Calculated properties

## a-InGaZnO (In:Ga:Zn = 10:1:1), In atom (bonded to 5 O; 3.82 Å from the defect) at an O vacancy holding one H (charge +1; as H on metal; the missing O was bonded to 2 In and 1 Ga; nearest metals Ga at 2.0 Å, In at 2.3 Å, In at 2.7 Å, Zn at 3.7 Å and Ga at 3.8 Å)
DFT (r2SCAN) results
remark: such values missed their lab check, which had only other elements; a learned potential made the glass
¹¹⁵In C_Q: 238 MHz
electric field gradient asymmetry parameter: 0.64

## a-InGaZnO (In:Ga:Zn = 4:1:1), In atom (neighbours O at 2.11, 2.15, 2.25, 2.30 and 2.55 Å; H at 1.80 Å; nearest metal In at 3.15 Å; 1.8 Å from the defect) at an O vacancy holding one H (charge -1; as H on metal; the missing O was bonded to 4 In; nearest metals In at 1.9 Å, In at 1.9 Å, In at 2.2 Å, In at 2.7 Å and In at 3.9 Å)
LAK on r²SCAN geometries results
remark: such values missed their lab check, which had only other elements; a learned potential made the glass; it may ionize in a larger cell; metals trap two of the electrons, and in HSE06 such forms are almost never as stable as charge +1
¹¹⁵In C_Q: -297 MHz
electric field gradient asymmetry parameter: 0.82

## a-InGaZnO (In:Ga:Zn = 3:1:1), In atom (bonded to 6 O at 2.04 to 2.33 Å), defect-free, quenched sample 5
HSE06 on r²SCAN geometries results
remark: such values missed their lab check, which had only other elements; a learned potential made the glass
¹¹⁵In C_Q: 198 MHz

## a-InGaZnO (In:Ga:Zn = 1:1:2), In atom (with a share of the trapped electrons; neighbours O at 2.22, 2.26 and 2.29 Å; H at 2.09 Å; nearest metal Zn at 2.74 Å; 2.09 Å from the defect) at an O vacancy holding one H (charge -1; as H on metal; the missing O was bonded to 1 In, 1 Ga and 1 Zn; nearest metals Ga at 1.7 Å, In at 2.2 Å, Zn at 2.4 Å, Zn at 3.1 Å and Zn at 3.2 Å)
HSE06 on r²SCAN geometries results
remark: such values missed their lab check, which had only other elements; a learned potential made the glass; it may ionize in a larger cell; metals trap two of the electrons, and in HSE06 such forms are almost never as stable as charge +1; the sign means little, as η is near 1
¹¹⁵In C_Q: -226 MHz
electric field gradient asymmetry parameter: 0.91

## a-InGaZnO (In:Ga:Zn = 5:1:3), In atom (bonded to 5 O and 1 H; to 5 O without the defect; 2.27 Å from the defect) at interstitial H (charge -1; as H on metal; nearest metals Zn at 1.7 Å, Zn at 1.9 Å, In at 2.3 Å, Ga at 2.4 Å and Zn at 3.1 Å)
DFT (r2SCAN) results
remark: such values missed their lab check, which had only other elements; a learned potential made the glass; usually not the lowest form at this charge
¹¹⁵In C_Q: -77 MHz
electric field gradient asymmetry parameter: 0.16

## non-crystalline In-Zn oxide of metal composition In:Zn = 2:1, In atom (bonded to 5 O at 2.06 to 2.23 Å), defect-free, quenched sample 7
HSE06 on r²SCAN geometries results
remark: such values missed their lab check, which had only other elements; a learned potential made the glass
¹¹⁵In C_Q: -267 MHz

## non-crystalline In-Ga oxide of metal composition In:Ga = 1:1, In atom (bonded to 5 O at 2.08 to 2.22 Å), defect-free, quenched sample 6
HSE06 on r²SCAN geometries results
remark: such values missed their lab check, which had only other elements; a learned potential made the glass
¹¹⁵In C_Q: -121 MHz

## non-crystalline In-Zn oxide of metal composition In:Zn = 1:2, In atom (bonded to 6 O; 2.23 Å from the defect) at an O vacancy with two H 4.3 Å away (charge 0; as two H on metals; the missing O was bonded to 4 In; the metals nearest to the vacant site are In at 2.2 Å, In at 2.7 Å, In at 2.7 Å, In at 2.9 Å and Zn at 3.0 Å)
LAK on r²SCAN geometries results
remark: such values missed their lab check, which had only other elements; a learned potential made the glass; includes a lasting rearrangement of the glass
¹¹⁵In C_Q: -145 MHz

## a-InGaZnO (In:Ga:Zn = 2:3:1), In atom (bonded to 4 O and 1 H; to 5 O without the defect; 1.93 Å from the defect) at an O vacancy holding two H (charge +2; as one H on metal and a hydroxyl; the missing O was bonded to 1 In and 2 Ga; nearest metals Ga at 1.9 Å, In at 1.9 Å, Ga at 3.1 Å, Ga at 3.2 Å and Ga at 3.6 Å)
DFT (r2SCAN) results
remark: such values missed their lab check, which had only other elements; a learned potential made the glass; includes a lasting rearrangement of the glass
¹¹⁵In C_Q: 220 MHz
electric field gradient asymmetry parameter: 0.51

## a-InGaZnO (In:Ga:Zn = 2:1:1), In atom (bonded to 6 O; 3.93 Å from the defect) at an O vacancy (charge +2; the missing O was bonded to 2 In and 1 Ga; nearest metals In at 2.0 Å, In at 2.3 Å, Ga at 2.5 Å, In at 3.1 Å and In at 3.4 Å)
DFT (r2SCAN) results
remark: such values missed their lab check, which had only other elements; a learned potential made the glass; includes a lasting rearrangement of the glass
¹¹⁵In C_Q: -157 MHz
electric field gradient asymmetry parameter: 0.21

## non-crystalline In-Ga oxide of metal composition In:Ga = 2:1, In atom (bonded to 6 O; to 5 O without the defect; 3.30 Å from the defect) at an O vacancy holding one H (charge +1; as H on metal; the missing O was bonded to 4 In; nearest metals In at 2.0 Å, In at 2.3 Å, In at 2.4 Å, In at 2.5 Å and In at 3.3 Å)
HSE06 on r²SCAN geometries results
remark: such values missed their lab check, which had only other elements; a learned potential made the glass; includes a lasting rearrangement of the glass
¹¹⁵In C_Q: -234 MHz

## non-crystalline In-Ga oxide of metal composition In:Ga = 1:2, In atom (bonded to 6 O; 3.59 Å from the defect) at an O vacancy holding two H (charge 0; as two H on metals; the missing O was bonded to 2 Ga; nearest metals Ga at 1.7 Å, Ga at 1.9 Å, Ga at 2.6 Å, In at 3.4 Å and In at 3.5 Å)
HSE06 on r²SCAN geometries results
remark: such values missed their lab check, which had only other elements; a learned potential made the glass; includes a lasting rearrangement of the glass
¹¹⁵In C_Q: 179 MHz

## non-crystalline In-Zn oxide of metal composition In:Zn = 5:1, In atom (bonded to 6 O at 2.12 to 2.37 Å) (the higher in coupling of 2 such), defect-free, quenched sample 4
DFT (r2SCAN) results
remark: such values missed their lab check, which had only other elements; a learned potential made the glass
¹¹⁵In C_Q: 82 MHz
electric field gradient asymmetry parameter: 0.89

## a-InGaZnO (In:Ga:Zn = 3:2:1), In atom (neighbours O at 2.08, 2.13, 2.22, 2.26, 2.27 and 2.58 Å; nearest metal In at 3.17 Å; 2.59 Å from the defect) at interstitial H (charge +1; as a hydroxyl; nearest metals Ga at 2.4 Å, Zn at 2.4 Å, Zn at 2.6 Å, In at 2.6 Å and In at 2.7 Å)
HSE06 on r²SCAN geometries results
remark: such values missed their lab check, which had only other elements; a learned potential made the glass
¹¹⁵In C_Q: -241 MHz
electric field gradient asymmetry parameter: 0.87

## non-crystalline In-Zn oxide of metal composition In:Zn = 1:3, In atom (bonded to 6 O; 3.52 Å from the defect) at interstitial H (charge -1; as H on metal; nearest metals Zn at 1.6 Å, In at 1.9 Å, Zn at 2.7 Å, Zn at 3.0 Å and Zn at 3.1 Å)
LAK on r²SCAN geometries results
remark: such values missed their lab check, which had only other elements; a learned potential made the glass; usually not the lowest form at this charge; the sign means little, as η is near 1
¹¹⁵In C_Q: -336 MHz

## amorphous InGaZnO₄, In atom (bonded to 6 O; 3.87 Å from the defect) at an O vacancy holding one H (charge -1; as H on metal; the missing O was bonded to 2 In and 1 Zn; nearest metals In at 1.8 Å, In at 1.9 Å, Zn at 2.2 Å, Ga at 2.8 Å and Ga at 3.0 Å)
DFT (r2SCAN) results
remark: such values missed their lab check, which had only other elements; a learned potential made the glass; the structure isn't a minimum in HSE06; it may ionize in a larger cell; metals trap two of the electrons, and in HSE06 such forms are almost never as stable as charge +1
¹¹⁵In C_Q: 323 MHz
electric field gradient asymmetry parameter: 0.14

## a-InGaZnO (In:Ga:Zn = 1:3:2), In atom (with a share of the trapped electrons; neighbours O at 2.16, 2.25, 2.27 and 2.28 Å; nearest metal Zn at 2.72 Å; 1.8 Å from the defect) at an O vacancy (charge 0; the missing O was bonded to 2 In and 2 Zn; nearest metals Zn at 1.4 Å, In at 1.8 Å, Zn at 2.3 Å, In at 3.1 Å and Zn at 3.2 Å)
LAK on r²SCAN geometries results
remark: such values missed their lab check, which had only other elements; a learned potential made the glass
¹¹⁵In C_Q: -327 MHz
electric field gradient asymmetry parameter: 0.80

## a-InGaZnO (In:Ga:Zn = 1:4:1), In atom (bonded to 5 O; 2.91 Å from the defect) at interstitial H (charge -1; as a hydroxyl; nearest metals Ga at 2.5 Å, Ga at 2.5 Å, Ga at 2.7 Å, Ga at 2.9 Å and Zn at 2.9 Å)
HSE06 on r²SCAN geometries results
remark: such values missed their lab check, which had only other elements; a learned potential made the glass; metals trap two of the electrons, and in HSE06 such forms are almost never as stable as charge +1; includes a lasting rearrangement of the glass
¹¹⁵In C_Q: -252 MHz

## amorphous In-Ga-Zn oxide (In:Ga:Zn = 2:1:2), In atom (bonded to 5 O; 3.76 Å from the defect) at an O vacancy holding one H (charge -1; as H on metal; the missing O was bonded to 3 In and 1 Ga; nearest metals Ga at 1.8 Å, In at 2.2 Å, In at 2.4 Å, In at 2.5 Å and Ga at 3.4 Å)
HSE06 on r²SCAN geometries results
remark: such values missed their lab check, which had only other elements; a learned potential made the glass; it may ionize in a larger cell; metals trap two of the electrons, and in HSE06 such forms are almost never as stable as charge +1
¹¹⁵In C_Q: -210 MHz

## amorphous In₂O₃, In atom (bonded to 6 O at 2.06 to 2.30 Å), defect-free, quenched sample 6
DFT (r2SCAN) results
remark: such values missed their lab check, which had only other elements; a learned potential made the glass
¹¹⁵In C_Q: 146 MHz
electric field gradient asymmetry parameter: 0.81

## a-InGaZnO (In:Ga:Zn = 2:1:3), In atom (bonded to 7 O; to 6 O without the defect; 3.88 Å from the defect) at an O vacancy (charge +2; the missing O was bonded to 3 In and 1 Zn; nearest metals In at 2.1 Å, In at 2.4 Å, In at 2.7 Å, Zn at 2.8 Å and Zn at 3.4 Å)
DFT (r2SCAN) results
remark: such values missed their lab check, which had only other elements; a learned potential made the glass; includes a lasting rearrangement of the glass
¹¹⁵In C_Q: -181 MHz
electric field gradient asymmetry parameter: 0.89

## non-crystalline In-Ga oxide of metal composition In:Ga = 1:5, In atom (bonded to 5 O; 3.68 Å from the defect) at an O vacancy holding one H (charge -1; as H on metal; the missing O was bonded to 3 Ga; nearest metals Ga at 1.8 Å, Ga at 1.8 Å, Ga at 2.0 Å, Ga at 3.3 Å and Ga at 3.6 Å)
HSE06 on r²SCAN geometries results
remark: such values missed their lab check, which had only other elements; a learned potential made the glass; metals trap two of the electrons, and in HSE06 such forms are almost never as stable as charge +1
¹¹⁵In C_Q: -290 MHz

## non-crystalline In-Ga oxide of metal composition In:Ga = 3:1, In atom (bonded to 6 O; 3.85 Å from the defect) at interstitial H (charge +1; as a hydroxyl; nearest metals In at 2.4 Å, In at 2.4 Å, In at 2.8 Å, In at 2.9 Å and In at 2.9 Å)
DFT (r2SCAN) results
remark: such values missed their lab check, which had only other elements; a learned potential made the glass
¹¹⁵In C_Q: -127 MHz
electric field gradient asymmetry parameter: 0.79

## amorphous In-Ga-Zn oxide (In:Ga:Zn = 3:1:2), In atom (bonded to 5 O; 3.41 Å from the defect) at an O vacancy (charge +2; the missing O was bonded to 1 In, 1 Ga and 1 Zn; nearest metals Zn at 1.8 Å, Ga at 2.0 Å, In at 2.6 Å, In at 3.3 Å and In at 3.4 Å)
DFT (r2SCAN) results
remark: such values missed their lab check, which had only other elements; a learned potential made the glass; the structure isn't a minimum in HSE06
¹¹⁵In C_Q: -163 MHz
electric field gradient asymmetry parameter: 0.65